Calculated properties

formula; symmetry; functional; DOS within ~0.4 eV of E_F [states/eV per atom]; near-E_F spin polarization [%]; largest local magnetic moment (spin contribution) [μ_B]
Pd12CoSn3; P4/mmm; PBEsol; 0.744; -26.39; 2.138